At the DFT-PBEsol level, the point defect Si$_{P}$ in triclinic Na$_{3}$MgHP$_{2}$O$_{8}$ (space group P-1) (1 in 6) shows a net spin magnetisation per cell of 0.998 Bohr magnetons and a maximum atom-resolved spin moment of 0.217 Bohr magnetons.

According to PET-MAD-S 1.6 (machine-learned potential), trigonal CsGeBiBr$_{6}$ (space group P312) has a Voigt–Reuss–Hill shear modulus of 4.10 GPa, a polycrystalline Young's modulus (Hill) of 11.24 GPa, an elastic stiffness c11 of 21.66 GPa, an elastic stiffness c12 of 12.60 GPa, an elastic stiffness c13 of 11.67 GPa and an elastic stiffness c33 of 17.59 GPa.

At the DFT-PBEsol level, Cu substituting for Ni (site 2 of 4) in PdNi7 (space group P4/mmm) (3.57% Cu) shows a cell parameter a of 2.518 Å, a cell length c of 13.88 Å, an avg. dopant–NN distance (12 neighbors) of 2.477 Å and a relative change in mean atomic volume of 0.223 %.

According to DFT-r2SCAN, CaPdMnGe2 (space group I-4m2) has a magnetic moment of 0.7 Bohr magnetons per atom.

At the MS0 level, orthorhombic Y$_{3}$ZrAs$_{4}$ (space group Cmmm) shows a mean density of states in a window of roughly ±0.4 eV centred on E$_{F}$ of 0.245 states/eV per atom.

At the DFT-r2SCAN level, the (100) surface of triclinic ordered PbSnS$_{1.5}$Te$_{0.5}$ (space group P-1) (13.8 Å film) (remark: doubtful: the cells may differ in a second way, such as a distortion that only some of them made, so their differences needn't come from the stated change) shows a surface energy γ of 0.2 J/m2.

According to MACE-MPA-0 (machine-learned potential), Na2AgI3 (space group C2/m) has a B$_{0}$ of 18 GPa.

According to DFT-PBEsol, trigonal Zr$_{6}$PdTe$_{2}$ (space group P31m) has a mean density of states in a window of roughly ±0.4 eV centred on E$_{F}$ of 0.727 states/eV per atom.

At the r2SCAN+D3(BJ) level, the point defect Cl$_{Se}$ (site 3 of 4) in monoclinic ordered SnS$_{1.2}$Se$_{0.8}$ (space group Cm) (1 in 8) shows a substitutional energy of -0.6 eV.

At the SG4 level, Cd substituting for Ag in AgCu2 (space group P-3m1) (1 in 9) (remark: doubtful: it includes the strain energy of another functional's geometry) shows a substitutional energy of 0.0 eV.

At the PET-OMat-S (machine-learned potential) level, the point defect In$_{Cd}$ in orthorhombic ordered Mg$_{0.5}$Cd$_{0.25}$Zn$_{0.25}$Te (space group Amm2) (1 in 4) shows a substitutional energy of 0.6 eV.

According to DFT-PBEsol, the (100) surface of tetragonal MgAg$_{2}$TiSe$_{4}$ (space group I-4) (11.8 Å film) has an average nearest-neighbour interatomic distance of 2.459 Å, a film thickness (nucleus to nucleus) of 11.23 Å and a minimum atomic pair distance r$_{min}$ of 2.349 Å.

At the SOGGA level, the point defect Ca$_{Au}$ in cubic gold (space group Im-3m) (1 in 32) shows a substitutional energy of -1.6 eV.

At the rVV10 level, the point defect Rh$_{Ta}$ in 2H-tantalum disulfide (1 in 8) shows a substitutional energy of 1.6 eV.

At the DFT-r2SCAN level, the (100) surface of In2GaP2Sb (space group I-4m2) (4.2 Å film) shows a conduction band minimum below the vacuum level of 3.9 eV.

According to PBEsol+SOC, rhombohedral CoPt$_{3}$Al$_{4}$ (space group R3) (remark: doubtful: it includes the strain energy of another functional's geometry) has an enthalpy of mixing ΔH$_{mix}$ from the P213 end members PtAl and CoAl of 21.39 meV per atom.

According to DFT-PBEsol, monoclinic Sb$_{3}$Se$_{2}$ (space group C2/m) has a volume of 27 Å3/atom.

At the DFT-HSE06 level, the (100) surface of tetragonal LaGa$_{3}$Al (space group I4mm) (9.0 Å film) shows a calculated bandgap of 0.0 eV.

According to DFT-r2SCAN, MgBeCd2Te4 (space group Cm) has a directional harmonic mean hole mass ⟨1/m$_{h}$*⟩⁻¹ of 0.314 mₑ.

At the DFT-PBEsol level, Gd substituting for La (site 1 of 2) in cubic La2O3 (space group Ia-3) (1 in 16) shows a substitutional energy of -0.1 eV.

According to HSE12, the neutral point defect Va$_{Ti}$ in orthorhombic Ti$_{2}$Ir$_{3}$Pt$_{3}$ (space group Pmmm) (32-atom cell) has a mean density of states in a window of roughly ±0.4 eV centred on E$_{F}$ of 0.318 states/eV per atom.

At the DFT-HSE06 level, monoclinic ordered Zn$_{0.5}$Cd$_{0.5}$GeN$_{2}$ (space group Pc) shows a Zn–neighbour distance averaged over the 4 closest atoms of 2.076 Å and a Cd–neighbour distance averaged over the 4 closest atoms of 2.240 Å.

According to DFT (LDA), a neutral Pd-on-Sb antisite (site 2 of 3) in Sr2CaPd3Sb4 (space group P-4m2) (30-atom cell, from the pure elements) (remark: doubtful: it includes the strain energy of another functional's geometry) has a ΔE$_{f}$ of 0.9 eV.

According to SevenNet-0 (machine-learned potential), the neutral point defect Va$_{P}$ (site 1 of 7) in monoclinic ordered Ta$_{0.25}$Nb$_{0.75}$As$_{0.125}$P$_{0.875}$ (space group Pm) (32-atom cell, from the pure elements) has a ΔE$_{f}$ of 2.8 eV.

At the DFT-PBEsol level, the point defect Ag$_{Pt}$ in tetragonal Ru$_{2}$PtCuAl$_{2}$ (space group P4/mmm) (1 in 4) shows a mean density of states in a window of roughly ±0.4 eV centred on E$_{F}$ of 0.812 states/eV per atom.

At the r2SCAN+D3(BJ) level, the point defect Bi$_{Te}$ in triclinic Sn$_{3}$S$_{3}$Se$_{2}$Te (space group P1) (1 in 4) shows a cell parameter a of 3.766 Å, a b of 6.344 Å, a cell length c of 10.09 Å, an avg. dopant–NN distance (3 neighbors) of 2.862 Å and a relative change in mean atomic volume of 1.840 %.

At the BLYP level, the point defect Ni$_{Rh}$ in rhombohedral AcRhH$_{6}$ (space group R-3m) (1 in 4) (remark: doubtful) shows a net spin magnetisation per cell of 0.221 Bohr magnetons and a maximum atom-resolved spin moment of 0.062 Bohr magnetons.

According to LDA (VWN), the point defect Ru$_{Fe}$ (next to 8 Fe) in D03 Fe$_{3}$Ga (1 in 24) has a mean density of states in a window of roughly ±0.4 eV centred on E$_{F}$ of 1.118 states/eV per atom, a spin polarisation near the Fermi level of -14.13 %, a net spin magnetisation per cell of 44.3 Bohr magnetons and a maximum atom-resolved spin moment of 2.372 Bohr magnetons.

According to DFT-HSE06, a neutral F vacancy (next to 1 V) in Rb2VF4 (space group I4/mmm) (28-atom cell, from the pure elements) (remark: doubtful: it includes the strain energy of another functional's geometry) has a ΔE$_{f}$ of 6.3 eV.

At the DFT-r2SCAN level, monoclinic Pd$_{3}$PtSi$_{4}$ (space group Pm) shows a formation energy of -0.6 eV atom⁻¹.

According to r2SCAN+SOC, the neutral point defect N$_{i}$ in cubic Rh$_{3}$Pt (space group Pm-3m) (32-atom cell, Pt-rich) has a ΔE$_{f}$ of 1.5 eV.

According to DFT-HSE06, the (010) surface of M'-ytterbium tantalate (16.0 Å film) (remark: 4f levels left out) has a calculated direct gap E$_{g}$,dir of 5.858 eV.